DFT results

crystal; symmetry; theory; DOS within ~0.4 eV of EF [states/eV per atom]
tetragonal WNi9Sn2; P4/mmm; r2SCAN+SOC; 0.741
ZrSi; C2/c; HSE06; 0.257